[DFT (r2SCAN)] Ba5Rh2Au [Fmmm], neutral Rh vacancy (site 2 of 2), 32-atom cell: electronic density of states near the Fermi level (within about 0.4 eV) = 0.675 states/eV per atom
[DFT (r2SCAN)] Mg2CdZn5O8 [#6]: mass density = 5.169 g/cm^3, average nearest-neighbour interatomic distance = 1.981 angstrom, unit-cell edge length a = 5.667 angstrom, unit-cell parameter b = 3.259 angstrom, cell parameter along the c axis = 10.88 angstrom, ∠(a, c) of the conventional cell = 100.0 degrees
[GAM] Ru3Pt2 [#139], neutral v_Pt, supercell of 25 atoms: electronic density of states near the Fermi level (within about 0.4 eV) = 1.277 states/eV per atom
[r²SCAN+SOC] VRh7 [#225], neutral Rh_V, supercell of 32 atoms: electronic density of states near the Fermi level (within about 0.4 eV) = 1.119 states/eV per atom
[PBEsol+SOC] GdLuO3 [#62]: max. atomic spin moment m_s = 6.738 μ_B, magnitude of the largest atomic orbital magnetic moment = 0.018 μ_B
[hybrid DFT (HSE06)] BaIr2Ga9 [#191], Pt_Ir, 1 of 4 replaced (remark: doubtful: it includes the strain energy of another functional's geometry): substitutional energy = 0.30 eV
[DFT (r2SCAN)] MoCr3Rh4(100) [#139], 7.5 Å slab (remark: not the ground state; doubtful: the run may have ended in a false, metastable or unconverged electronic or spin state): magnetic moment per atom = 1.05 μB per atom
[DFT (PBEsol)] SiC [#156], N_C (site 5 of 5), 1 of 20 replaced: computed largest energy gap near the Fermi level = 1.505 eV, computed ε(lowest unoccupied) − ε(highest occupied) = 0.000 eV; vs expt.: undoped SiC (phase not stated): band gap = 3.23 eV (one of several polytypes)